compound	space group	system	method	result
(010) BeGeN$_2$ surface	Pmc2$_1$	-	r2SCAN	surface energy σ 1.2 J m-2
FeMn$_3$	Pmmm	-	r2SCAN	E$_{form}$ 0.0 eV per atom
La9Ce3N13	R3	-	r2SCAN	K$_0$ 106 GPa
(210) Al$_3$Cs$_3$OSe$_5$ surface	P$\bar{1}$	-	r2SCAN	surface energy σ 0.2 J m-2
GaCaC$_3$	R$\bar{3}$m	-	r2SCAN	magnetization M 0.0 μB per atom
HfGeO$_4$	I4$_1$/amd	temperature: 300	r2SCAN	κ$_L$ along the highest-κ direction at 300 K (r2SCAN, BTE) 14.33 W m-1 K-1; isotopically pure average lattice thermal conductivity at 300 K (r2SCAN, BTE) 13.04 W m-1 K-1; four-phonon scattering fraction for heat-carrying modes at 300 K from the Boltzmann transport equation with r2SCAN 4.2 %; phonon MFP at 50% of cumulative κ$_L$ at 300 K from the Boltzmann transport equation with r2SCAN 49.7 nm; lattice thermal conductivity along the a axis at 300 K from the Boltzmann transport equation with r2SCAN 12.25 W m-1 K-1; lattice thermal conductivity along the b axis at 300 K (BTE, r2SCAN) 12.25 W m-1 K-1
half-Heusler CuMgSb	-	-	HSE06	computed bandgap 0.0 eV
V$_5$B$_6$	Cmmm	-	r²SCAN with the coupling to phonons	γ (r2SCAN, with SOC correction if any) 10.87 mJ/(mol K²)